Calculated properties

[DFT (r2SCAN)] Ga2Mn6C in P4/mmm, #123: shear modulus = 67 GPa, Young's modulus = 164 GPa